Relaxed structures from a DFT study of these cases:
- MoCl5 adsorbed on a full inhibitor layer of acetylacetone (enol) (bound by Hacac + OH* → C5H7O2* + H2O; 3.3 per nm²) on amorphous HfO2 with 6.7 OH per nm²
- the reaction O-H* + MoCl5 → O-MoCl4* + HCl at a full inhibitor layer of acetylacetone (enol) (bound by Hacac + OH* → C5H7O2* + H2O; 3.3 per nm²) on amorphous HfO2 with 6.7 OH per nm²
- the reaction [C5H7O2]* + MoCl5 → Cl* + [C5H7O2]MoCl4* at a full inhibitor layer of acetylacetone (enol) (bound by Hacac + OH* → C5H7O2* + H2O; 3.3 per nm²) on amorphous HfO2 with 6.7 OH per nm²
- the reaction MoCl5 → MoCl4* + Cl* at a full inhibitor layer of acetylacetone (enol) (bound by Hacac + OH* → C5H7O2* + H2O; 3.3 per nm²) on amorphous HfO2 with 6.7 OH per nm²
- MoCl5 adsorbed on a full inhibitor layer of acetylacetone (enol) (bound by Hacac + OH* → C5H7O2* + H2O; 3.3 per nm²), less one molecule per cell, on amorphous HfO2 with 6.7 OH per nm²
- the reaction MoCl5 → MoCl4* + Cl* at a full inhibitor layer of acetylacetone (enol) (bound by Hacac + OH* → C5H7O2* + H2O; 3.3 per nm²), less one molecule per cell, on amorphous HfO2 with 6.7 OH per nm²
- the reaction O-H* + MoCl5 → O-MoCl4* + HCl at a full inhibitor layer of acetylacetone (enol) (bound by Hacac + OH* → C5H7O2* + H2O; 3.3 per nm²), less one molecule per cell, on amorphous HfO2 with 6.7 OH per nm²
- the reaction [C5H7O2]* + MoCl5 → Cl* + [C5H7O2]MoCl4* at a full inhibitor layer of acetylacetone (enol) (bound by Hacac + OH* → C5H7O2* + H2O; 3.3 per nm²), less one molecule per cell, on amorphous HfO2 with 6.7 OH per nm²

They can include metastable forms and reference structures, such as a clean host or a free molecule. Learned potentials proposed many of the starting structures, and made any amorphous part.

A slab (C20Cl5H38Hf28MoO67, net moment 2 μB), relaxed in r2SCAN+rVV10 with the first 49 atoms held:
159
Lattice="11.0452 0 0 -0.3012 10.8186 0 0 0 32.5" pbc="T T F"
H 3.936 6.808 6
O 4.147 7.473 6.655
H 0.503 1.544 7.021
H 2.618 3.776 7.005
O 1.034 0.885 7.479
O 1.971 3.436 7.627
H 6.892 8.544 7.691
O 1.544 9.102 7.869
O 9.528 8.735 8.066
Hf 3.057 7.979 8.209
H 4.377 10.627 8.22
O 2.018 6.307 8.3
O 4.565 9.685 8.312
O 6.901 8.257 8.61
Hf -0.088 9.996 8.559
O 10.165 4.413 8.75
Hf 2.333 1.742 8.914
O 4.261 1.958 8.916
Hf 1.026 4.792 8.981
H 6.879 6.044 8.958
O 9.872 0.572 9.287
O 6.962 5.309 9.578
O 7.571 2.533 9.751
Hf 8.725 8.243 9.782
O 1.72 0.124 9.932
Hf 5.617 9.168 10.042
O 1.548 3.061 10.13
Hf 8.717 4.309 10.109
O 3.958 7.954 10.117
Hf 5.618 2.347 10.356
O 9.403 6.454 10.389
O 10.53 9.066 10.431
O 5.564 0.263 10.567
Hf 8.797 1.012 10.78
O 7.66 9.826 10.836
O 0.983 5.385 10.872
O 5.046 4.194 10.951
O 6.887 7.56 10.973
O 9.74 2.813 11.216
Hf 6.206 5.764 11.69
O 1.466 8.172 11.661
Hf 0.733 10.249 11.7
Hf -0.152 6.857 11.828
Hf 0.517 3.438 11.92
O 7.726 4.499 11.956
O 4.279 2.079 12.061
O 6.846 1.814 12.203
Hf 3.387 7.977 12.179
O 5.192 9.052 12.168
O 10.044 0.217 12.219
O 0.995 1.47 12.362
O 4.179 6.15 12.371
O 10.284 5.039 12.564
O 2.787 10.196 12.596
Hf 5.184 0.315 12.7
Hf 4.046 3.953 12.803
O 9.401 8.138 12.768
Hf 7.336 8.678 12.803
O 2.044 4.101 13.135
O 6.776 6.856 13.495
Hf 7.407 3.166 13.621
O 5.784 4.329 13.612
O 6.677 10.446 13.585
O 0.438 9.915 13.712
O 0.406 6.856 13.883
Hf 10.74 1.068 14.033
O -0.061 3.148 14.152
O 8.825 1.74 14.314
O 3.003 8.116 14.268
Hf 10.245 5.129 14.546
O 4.377 0.199 14.631
O 3.781 2.798 14.571
O 8.291 4.738 14.705
Hf 10.115 8.584 14.705
Hf 2.227 10.106 14.715
O 7.934 8.69 14.876
O 1.497 1.249 15.08
O 6.499 1.848 15.129
Hf 1.877 3.352 15.051
H 4.968 6.576 15.195
Hf 7.887 0.174 15.314
O 3.212 5.279 15.299
O 9.614 10.489 15.331
Hf 1.852 6.84 15.379
Hf 7.493 6.626 15.455
O 9.563 6.803 15.561
O 0.767 4.984 15.82
O 0.953 8.647 15.833
Hf 4.711 1.745 15.987
O 5.456 6.457 16.027
O 6.035 10.317 16.602
O 5.445 3.682 16.744
H 6.384 3.96 16.734
O 3.128 0.191 16.825
O 2.972 3.134 16.905
Hf 4.08 5.121 17.107
O 7.565 5.143 17.062
H 0.451 0.355 17.31
O 2.765 6.843 17.276
O 7.838 7.761 17.323
O 8.53 0.841 17.351
H 4.016 9.222 17.59
H 0.764 9.6 17.692
H 2.588 2.936 17.77
C 5.974 9.965 17.843
C 2.474 0.343 17.937
H 5.249 8.02 17.908
H 2.63 7.433 18.02
C 0.79 10.639 18.022
O 5.078 1.558 18.126
H 8.744 3.022 18.116
C 8.26 5.068 18.127
C 8.691 7.449 18.214
C 4.896 9.014 18.193
H 9.505 9.41 18.245
C 8.221 0.46 18.525
C 8.965 6.147 18.634
O 5.306 5.91 18.718
C 8.286 3.745 18.794
C 6.854 10.423 18.81
O 3.008 4.583 18.928
C 9.413 8.553 18.907
H 7.262 3.395 18.958
H 0.391 10.737 19.029
C 3.014 0.964 19.061
C 4.326 1.463 19.135
H 10.394 8.219 19.238
H 9.922 1.504 19.33
H 4.655 9.022 19.256
H 9.631 6.005 19.475
C 9.071 0.925 19.679
H 8.831 3.771 19.735
H 8.858 8.854 19.798
H 6.692 10.117 19.836
H 2.418 0.965 19.962
C 5.184 6.098 19.972
H 6.632 7.652 20.026
C 3.057 4.903 20.164
Cl 1.775 8.084 20.157
H 9.428 0.069 20.254
H 8.477 1.532 20.365
C 4.887 1.92 20.443
H 5.151 2.979 20.363
H 5.81 1.369 20.637
H 0.984 4.843 20.591
C 4.096 5.638 20.725
C 6.288 6.837 20.661
H 7.139 6.163 20.794
H 1.837 3.345 20.937
C 1.91 4.434 21.003
H 4.2 1.77 21.273
H 5.978 7.216 21.633
H 4.063 5.868 21.78
H 2.005 4.73 22.045
Cl 3.981 9.579 21.977
Mo 1.737 8.938 22.244
Cl 10.525 8.335 22.397
Cl 1.459 0.286 22.509
Cl 2.265 7.633 23.98

A slab (C20Cl5H38Hf28MoO67, net moment 1 μB), relaxed in r2SCAN+rVV10 with the first 49 atoms held:
159
Lattice="11.0452 0 0 -0.3012 10.8186 0 0 0 32.5" pbc="T T F"
H 3.936 6.808 6
O 4.147 7.473 6.655
H 0.503 1.544 7.021
H 2.618 3.776 7.005
O 1.034 0.885 7.479
O 1.971 3.436 7.627
H 6.892 8.544 7.691
O 1.544 9.102 7.869
O 9.528 8.735 8.066
Hf 3.057 7.979 8.209
H 4.377 10.627 8.22
O 2.018 6.307 8.3
O 4.565 9.685 8.312
O 6.901 8.257 8.61
Hf -0.088 9.996 8.559
O 10.165 4.413 8.75
Hf 2.333 1.742 8.914
O 4.261 1.958 8.916
Hf 1.026 4.792 8.981
H 6.879 6.044 8.958
O 9.872 0.572 9.287
O 6.962 5.309 9.578
O 7.571 2.533 9.751
Hf 8.725 8.243 9.782
O 1.72 0.124 9.932
Hf 5.617 9.168 10.042
O 1.548 3.061 10.13
Hf 8.717 4.309 10.109
O 3.958 7.954 10.117
Hf 5.618 2.347 10.356
O 9.403 6.454 10.389
O 10.53 9.066 10.431
O 5.564 0.263 10.567
Hf 8.797 1.012 10.78
O 7.66 9.826 10.836
O 0.983 5.385 10.872
O 5.046 4.194 10.951
O 6.887 7.56 10.973
O 9.74 2.813 11.216
Hf 6.206 5.764 11.69
O 1.466 8.172 11.661
Hf 0.733 10.249 11.7
Hf -0.152 6.857 11.828
Hf 0.517 3.438 11.92
O 7.726 4.499 11.956
O 4.279 2.079 12.061
O 6.846 1.814 12.203
Hf 3.387 7.977 12.179
O 5.192 9.052 12.168
O 10.048 0.219 12.217
O 1 1.472 12.363
O 4.18 6.151 12.371
O 10.281 5.039 12.562
O 2.786 10.193 12.594
Hf 5.186 0.315 12.698
Hf 4.045 3.955 12.802
O 9.401 8.139 12.769
Hf 7.335 8.675 12.805
O 2.044 4.104 13.135
O 6.778 6.854 13.499
Hf 7.407 3.168 13.62
O 5.784 4.329 13.611
O 6.679 10.445 13.582
O 0.437 9.916 13.712
O 0.407 6.853 13.884
Hf 10.741 1.068 14.03
O -0.062 3.148 14.148
O 8.825 1.741 14.313
O 3.003 8.117 14.273
Hf 10.245 5.129 14.543
O 4.372 0.206 14.623
O 3.781 2.803 14.571
O 8.291 4.737 14.706
Hf 10.118 8.587 14.706
Hf 2.229 10.102 14.713
O 7.933 8.69 14.881
Hf 1.876 3.35 15.049
O 1.496 1.25 15.083
O 6.5 1.849 15.128
H 4.974 6.566 15.198
Hf 7.887 0.174 15.31
O 3.218 5.288 15.295
O 9.613 10.492 15.332
Hf 1.849 6.838 15.387
Hf 7.497 6.629 15.46
O 9.564 6.803 15.557
O 0.766 4.98 15.818
O 0.949 8.647 15.829
Hf 4.711 1.747 15.982
O 5.458 6.457 16.035
O 6.008 10.294 16.557
O 5.445 3.686 16.743
H 6.384 3.96 16.741
O 3.142 0.188 16.825
O 2.972 3.136 16.903
Hf 4.074 5.123 17.109
O 7.584 5.154 17.068
H 0.475 0.289 17.312
O 2.722 6.813 17.301
O 7.869 7.77 17.341
O 8.479 0.811 17.36
H 4.029 9.053 17.402
H 0.816 9.553 17.732
H 2.588 2.937 17.768
C 5.921 9.921 17.788
C 2.495 0.324 17.941
H 8.872 3.019 18
H 5.277 7.958 17.95
C 0.821 10.6 18.037
O 5.092 1.559 18.118
C 8.353 5.066 18.08
H 2.485 7.297 18.1
C 4.851 8.952 18.103
C 8.736 7.456 18.215
H 9.506 9.436 18.328
C 8.144 0.42 18.524
C 9.062 6.146 18.579
C 8.443 3.729 18.713
O 5.309 5.891 18.717
C 6.782 10.37 18.778
H 7.434 3.363 18.928
O 3.017 4.562 18.939
C 9.42 8.555 18.959
H 0.423 10.707 19.042
C 3.037 0.953 19.063
C 4.343 1.462 19.129
H 4.499 9.027 19.132
H 10.405 8.24 19.302
H 9.875 1.372 19.374
H 9.773 5.992 19.38
H 9.04 3.746 19.623
C 8.955 0.893 19.701
H 8.831 8.818 19.841
H 6.605 10.049 19.796
H 2.441 0.949 19.965
C 5.216 6.036 19.98
H 6.542 7.686 20.106
C 3.102 4.822 20.184
H 8.376 1.601 20.296
H 5.264 2.948 20.33
Cl 1.792 8.001 20.293
H 9.196 0.055 20.354
C 4.916 1.917 20.434
H 7.246 6.158 20.582
H 5.789 1.3 20.663
H 1.72 3.299 20.727
C 4.156 5.541 20.746
C 6.338 6.763 20.652
H 1.111 4.948 20.87
C 1.985 4.311 21.037
H 4.207 1.849 21.258
H 6.124 6.981 21.696
H 4.152 5.722 21.811
Cl 4.227 9.485 21.843
Cl 0.383 10.495 21.871
H 2.226 4.332 22.098
Mo 2.074 9.095 22.392
Cl 1.654 7.15 23.426
Cl 2.381 10.179 24.413

A slab (C20Cl5H38Hf28MoO67, net moment 1 μB), relaxed in r2SCAN+rVV10 with the first 49 atoms held:
159
Lattice="11.0452 0 0 -0.3012 10.8186 0 0 0 32.5" pbc="T T F"
H 3.936 6.808 6
O 4.147 7.473 6.655
H 0.503 1.544 7.021
H 2.618 3.776 7.005
O 1.034 0.885 7.479
O 1.971 3.436 7.627
H 6.892 8.544 7.691
O 1.544 9.102 7.869
O 9.528 8.735 8.066
Hf 3.057 7.979 8.209
H 4.377 10.627 8.22
O 2.018 6.307 8.3
O 4.565 9.685 8.312
O 6.901 8.257 8.61
Hf -0.088 9.996 8.559
O 10.165 4.413 8.75
Hf 2.333 1.742 8.914
O 4.261 1.958 8.916
Hf 1.026 4.792 8.981
H 6.879 6.044 8.958
O 9.872 0.572 9.287
O 6.962 5.309 9.578
O 7.571 2.533 9.751
Hf 8.725 8.243 9.782
O 1.72 0.124 9.932
Hf 5.617 9.168 10.042
O 1.548 3.061 10.13
Hf 8.717 4.309 10.109
O 3.958 7.954 10.117
Hf 5.618 2.347 10.356
O 9.403 6.454 10.389
O 10.53 9.066 10.431
O 5.564 0.263 10.567
Hf 8.797 1.012 10.78
O 7.66 9.826 10.836
O 0.983 5.385 10.872
O 5.046 4.194 10.951
O 6.887 7.56 10.973
O 9.74 2.813 11.216
Hf 6.206 5.764 11.69
O 1.466 8.172 11.661
Hf 0.733 10.249 11.7
Hf -0.152 6.857 11.828
Hf 0.517 3.438 11.92
O 7.726 4.499 11.956
O 4.279 2.079 12.061
O 6.846 1.814 12.203
Hf 3.387 7.977 12.179
O 5.192 9.052 12.168
O 10.047 0.218 12.217
O 0.996 1.47 12.362
O 4.179 6.15 12.372
O 10.284 5.039 12.564
O 2.787 10.196 12.596
Hf 5.185 0.315 12.701
Hf 4.046 3.953 12.803
O 9.401 8.138 12.768
Hf 7.335 8.677 12.804
O 2.045 4.101 13.135
O 6.775 6.856 13.496
Hf 7.407 3.167 13.621
O 5.784 4.329 13.613
O 6.677 10.446 13.585
O 0.438 9.914 13.712
O 0.405 6.856 13.882
Hf 10.741 1.067 14.03
O -0.061 3.148 14.153
O 8.825 1.74 14.312
O 3.003 8.117 14.267
Hf 10.246 5.129 14.547
O 4.377 0.198 14.632
O 3.782 2.797 14.572
O 8.292 4.737 14.705
Hf 10.115 8.583 14.705
Hf 2.228 10.105 14.716
O 7.934 8.689 14.877
O 1.498 1.248 15.078
O 6.5 1.848 15.13
Hf 1.877 3.352 15.051
H 4.968 6.576 15.195
Hf 7.888 0.175 15.314
O 3.212 5.279 15.298
O 9.614 10.489 15.33
Hf 1.852 6.84 15.378
Hf 7.493 6.624 15.457
O 9.564 6.802 15.561
O 0.768 4.985 15.82
O 0.953 8.647 15.833
Hf 4.711 1.745 15.988
O 5.456 6.456 16.027
O 6.037 10.318 16.602
O 5.444 3.682 16.746
H 6.383 3.963 16.736
O 3.127 0.19 16.825
O 2.972 3.134 16.905
Hf 4.079 5.121 17.107
O 7.562 5.143 17.062
H 0.449 0.366 17.31
O 2.769 6.848 17.272
O 7.837 7.76 17.324
O 8.532 0.841 17.35
H 4.017 9.224 17.591
H 0.756 9.606 17.683
H 2.587 2.936 17.77
C 5.975 9.966 17.843
C 2.471 0.344 17.937
H 5.251 8.021 17.906
H 2.634 7.438 18.016
C 0.785 10.644 18.019
O 5.077 1.556 18.127
H 8.736 3.02 18.118
C 8.256 5.067 18.128
C 8.688 7.447 18.216
C 4.898 9.014 18.193
H 9.506 9.407 18.249
C 8.223 0.461 18.525
C 8.961 6.145 18.636
O 5.303 5.907 18.72
C 8.278 3.744 18.796
C 6.855 10.425 18.81
O 2.999 4.589 18.924
C 9.409 8.551 18.912
H 7.252 3.397 18.958
H 0.387 10.738 19.026
C 3.012 0.963 19.061
C 4.323 1.462 19.136
H 10.387 8.216 19.249
H 9.919 1.512 19.33
H 4.658 9.021 19.256
H 9.626 6.002 19.478
C 9.073 0.926 19.678
H 8.821 3.77 19.738
H 8.849 8.854 19.799
H 6.693 10.12 19.836
H 2.416 0.964 19.962
C 5.18 6.094 19.975
H 6.61 7.663 20.048
Cl 1.777 8.096 20.145
H 9.439 0.069 20.246
C 3.047 4.908 20.161
H 8.478 1.525 20.37
C 4.884 1.919 20.444
H 5.139 2.98 20.366
H 5.812 1.375 20.635
H 0.976 4.875 20.595
C 4.089 5.637 20.725
C 6.286 6.826 20.666
H 7.148 6.16 20.763
H 1.804 3.357 20.913
C 1.897 4.443 20.997
H 4.199 1.762 21.275
H 5.99 7.176 21.653
H 4.055 5.865 21.781
H 2 4.722 22.044
Cl 3.998 9.566 21.97
Mo 1.752 8.93 22.242
Cl 10.54 8.327 22.399
Cl 1.481 0.276 22.528
Cl 2.285 7.611 23.968

A slab (C20Cl5H38Hf28MoO67, net moment 1 μB), relaxed in r2SCAN+rVV10 with the first 49 atoms held:
159
Lattice="11.0452 0 0 -0.3012 10.8186 0 0 0 32.5" pbc="T T F"
H 3.936 6.808 6
O 4.147 7.473 6.655
H 0.503 1.544 7.021
H 2.618 3.776 7.005
O 1.034 0.885 7.479
O 1.971 3.436 7.627
H 6.892 8.544 7.691
O 1.544 9.102 7.869
O 9.528 8.735 8.066
Hf 3.057 7.979 8.209
H 4.377 10.627 8.22
O 2.018 6.307 8.3
O 4.565 9.685 8.312
O 6.901 8.257 8.61
Hf -0.088 9.996 8.559
O 10.165 4.413 8.75
Hf 2.333 1.742 8.914
O 4.261 1.958 8.916
Hf 1.026 4.792 8.981
H 6.879 6.044 8.958
O 9.872 0.572 9.287
O 6.962 5.309 9.578
O 7.571 2.533 9.751
Hf 8.725 8.243 9.782
O 1.72 0.124 9.932
Hf 5.617 9.168 10.042
O 1.548 3.061 10.13
Hf 8.717 4.309 10.109
O 3.958 7.954 10.117
Hf 5.618 2.347 10.356
O 9.403 6.454 10.389
O 10.53 9.066 10.431
O 5.564 0.263 10.567
Hf 8.797 1.012 10.78
O 7.66 9.826 10.836
O 0.983 5.385 10.872
O 5.046 4.194 10.951
O 6.887 7.56 10.973
O 9.74 2.813 11.216
Hf 6.206 5.764 11.69
O 1.466 8.172 11.661
Hf 0.733 10.249 11.7
Hf -0.152 6.857 11.828
Hf 0.517 3.438 11.92
O 7.726 4.499 11.956
O 4.279 2.079 12.061
O 6.846 1.814 12.203
Hf 3.387 7.977 12.179
O 5.192 9.052 12.168
O 9.958 0.172 12.249
O 0.982 1.497 12.314
O 4.184 6.135 12.355
O 10.282 5.032 12.645
O 2.799 10.185 12.569
Hf 5.181 0.304 12.667
Hf 7.374 8.735 12.748
Hf 4.046 3.956 12.833
O 9.436 8.119 12.762
O 2.057 4.038 13.227
O 6.824 6.892 13.439
Hf 7.438 3.183 13.581
O 5.779 4.301 13.644
O 6.668 10.472 13.567
O 0.438 9.906 13.671
O 0.459 6.783 13.921
Hf 10.755 1.07 13.952
O 8.843 1.759 14.248
O -0.024 3.143 14.227
O 3.104 8.121 14.259
O 4.426 0.16 14.604
O 8.222 4.815 14.716
Hf 10.223 5.08 14.653
Hf 10.151 8.62 14.681
Hf 2.234 10.134 14.682
O 3.778 2.74 14.774
O 7.96 8.763 14.814
O 1.617 1.169 14.916
O 6.569 1.891 15.142
Hf 1.903 3.251 15.13
H 4.862 7.475 15.071
O 3.364 5.405 15.172
Hf 7.95 0.2 15.26
Hf 1.916 6.898 15.346
O 9.661 10.518 15.328
Hf 7.497 6.745 15.361
O 9.536 6.844 15.488
O 1.006 8.702 15.739
O 5.416 7.084 15.77
Hf 4.851 1.578 15.996
O 0.895 4.974 15.998
H 6.208 3.747 16.604
O 6.001 10.43 16.576
O 5.249 3.661 16.656
O 3.165 0.038 16.831
Hf 4.455 5.546 16.807
Cl 9.593 4.124 17.096
O 6.79 5.621 17.126
O 8.49 1.009 17.219
O 2.968 7.031 17.163
Cl 0.688 2.212 17.277
O 7.982 8.038 17.256
O 2.751 4.09 17.368
H 0.355 10.287 17.436
H 4.249 8.919 17.603
C 6.032 10.07 17.827
Cl 0.015 6.748 17.938
H 3.079 3.466 18.043
H 2.546 7.055 18.027
C 2.372 10.703 18.02
O 4.913 1.67 18.128
Mo 0.773 4.482 18.136
H 5.68 8.043 18.083
H 1.189 8.938 18.155
C 5.127 8.972 18.235
C 1.065 10.021 18.217
C 7.316 5.43 18.323
C 8.222 0.692 18.414
H 7.346 3.301 18.351
C 8.33 7.664 18.404
H 9.454 9.455 18.725
C 6.875 10.639 18.754
C 8.06 6.39 18.941
C 7.039 4.127 18.994
O 4.677 5.916 18.998
C 3.326 0.31 19.174
C 4.416 1.165 19.188
H 5.972 4.006 19.171
H 0.669 10.277 19.199
H 10.131 0.899 19.317
O 1.998 5.674 19.309
C 9.056 8.626 19.302
H 4.848 9.042 19.285
H 9.153 2.321 19.41
C 9.105 1.236 19.484
H 9.867 8.113 19.814
H 6.754 10.353 19.789
Cl 1.943 3.047 19.874
H 7.588 4.058 19.93
H 8.48 6.158 19.906
Cl 10.343 4.365 20.011
H 2.871 0.06 20.121
H 8.38 9.012 20.065
C 4.558 6.432 20.155
H 6.08 1.712 20.405
C 2.092 6.329 20.396
H 8.782 0.945 20.483
C 4.997 1.626 20.489
H 6.417 7.455 20.454
H 4.595 2.62 20.706
H 0.035 6.81 20.711
C 3.356 6.758 20.792
H 6.394 5.812 21.049
C 5.795 6.718 20.962
H 4.728 0.964 21.311
C 0.934 6.628 21.29
H 3.421 7.273 21.74
H 0.733 5.76 21.921
H 1.172 7.482 21.923
H 5.54 7.076 21.957

A slab (C20H38Hf28O67), relaxed in r2SCAN+rVV10 with the first 49 atoms held:
153
Lattice="11.0452 0 0 -0.3012 10.8186 0 0 0 30" pbc="T T F"
H 3.936 6.808 6
O 4.147 7.473 6.655
H 0.503 1.544 7.021
H 2.618 3.776 7.005
O 1.034 0.885 7.479
O 1.971 3.436 7.627
H 6.892 8.544 7.691
O 1.544 9.102 7.87
O 9.528 8.735 8.066
Hf 3.057 7.979 8.209
H 4.377 10.627 8.22
O 2.018 6.307 8.3
O 4.565 9.685 8.312
O 6.901 8.257 8.61
Hf -0.088 9.996 8.559
O 10.165 4.413 8.75
Hf 2.333 1.742 8.914
O 4.261 1.958 8.916
Hf 1.026 4.792 8.981
H 6.879 6.044 8.958
O 9.872 0.572 9.287
O 6.962 5.309 9.578
O 7.571 2.533 9.751
Hf 8.725 8.243 9.782
O 1.72 0.124 9.932
Hf 5.617 9.168 10.042
O 1.548 3.061 10.13
Hf 8.717 4.309 10.109
O 3.958 7.954 10.117
Hf 5.618 2.347 10.356
O 9.403 6.454 10.389
O 10.53 9.066 10.431
O 5.564 0.263 10.567
Hf 8.797 1.012 10.78
O 7.66 9.826 10.836
O 0.983 5.385 10.872
O 5.046 4.194 10.951
O 6.887 7.56 10.973
O 9.74 2.813 11.216
Hf 6.206 5.764 11.69
O 1.466 8.172 11.661
Hf 0.733 10.249 11.7
Hf -0.152 6.857 11.828
Hf 0.517 3.438 11.92
O 7.726 4.499 11.956
O 4.279 2.079 12.061
O 6.846 1.814 12.203
Hf 3.387 7.977 12.179
O 5.192 9.052 12.168
O 9.988 0.181 12.237
O 1.02 1.501 12.362
O 4.182 6.152 12.368
O 10.279 5.048 12.576
O 2.796 10.193 12.607
Hf 5.177 0.314 12.689
Hf 4.037 3.958 12.79
O 9.398 8.116 12.778
Hf 7.346 8.694 12.787
O 2.043 4.136 13.15
O 6.781 6.867 13.498
Hf 7.41 3.177 13.602
O 5.778 4.328 13.608
O 6.666 10.449 13.593
O 0.44 9.907 13.706
O 0.406 6.864 13.892
Hf 10.733 1.07 13.965
O -0.069 3.152 14.159
O 8.819 1.753 14.297
O 3.01 8.119 14.274
O 4.381 0.211 14.644
O 3.781 2.812 14.568
Hf 10.248 5.132 14.552
O 8.285 4.757 14.714
Hf 10.111 8.597 14.698
Hf 2.221 10.128 14.703
O 7.935 8.695 14.879
Hf 1.862 3.336 15.033
O 1.503 1.235 15.081
O 6.507 1.863 15.151
Hf 7.904 0.192 15.29
O 3.219 5.31 15.301
H 4.963 6.713 15.257
O 9.617 10.501 15.321
Hf 7.504 6.643 15.438
Hf 1.843 6.862 15.369
O 9.568 6.813 15.578
O 0.777 4.983 15.826
O 0.955 8.662 15.841
Hf 4.711 1.764 15.969
O 5.465 6.505 16.063
O 6.084 10.315 16.628
O 5.439 3.706 16.747
H 6.375 3.99 16.704
O 3.147 0.193 16.855
O 2.976 3.139 16.896
Hf 4.066 5.139 17.071
O 7.535 5.173 17.076
H 0.472 0.298 17.343
O 8.574 0.884 17.343
O 2.773 6.883 17.282
O 7.892 7.796 17.359
H 4.063 9.275 17.654
H 0.827 9.563 17.705
H 2.57 2.951 17.751
H 5.28 8.05 17.934
C 6.035 9.989 17.867
C 2.497 0.34 17.959
H 2.634 7.495 18.005
O 5.092 1.577 18.136
C 0.828 10.598 18.053
H 8.637 3.045 18.208
C 8.137 5.081 18.189
C 4.95 9.046 18.238
C 8.682 7.443 18.282
H 9.58 9.374 18.315
C 8.288 0.496 18.513
C 8.093 3.748 18.842
O 5.256 5.883 18.783
C 8.835 6.137 18.752
C 6.928 10.455 18.822
H 7.062 3.385 18.876
O 2.903 4.634 18.877
C 9.493 8.507 18.963
C 3.028 0.989 19.078
C 4.328 1.513 19.135
H 0.432 10.684 19.061
H 10.486 8.123 19.204
H 9.966 1.598 19.29
H 4.731 9.055 19.306
H 9.441 5.966 19.633
C 9.161 0.964 19.654
H 8.529 3.765 19.839
H 9.011 8.808 19.896
H 6.787 10.154 19.852
H 2.424 1.011 19.975
C 2.77 5.196 20.01
C 4.977 6.251 19.96
H 0.657 5.14 20.106
H 6.599 7.624 20.097
H 9.589 0.104 20.17
H 5.02 3.125 20.321
H 8.568 1.514 20.387
C 4.872 2.046 20.428
H 5.854 1.601 20.606
C 3.731 6.034 20.575
C 1.503 4.872 20.744
C 6.076 6.915 20.738
H 1.447 3.792 20.901
H 6.808 6.154 21.022
H 4.215 1.856 21.275
H 3.563 6.426 21.568
H 5.706 7.404 21.638
H 1.425 5.385 21.701
